Simulation summary

trigonal Sr3Cu2Zn2Sb4 [P-3m1] was studied in r2SCAN meta-GGA, where its formation energy from the elements equals -0.74 eV atom⁻¹.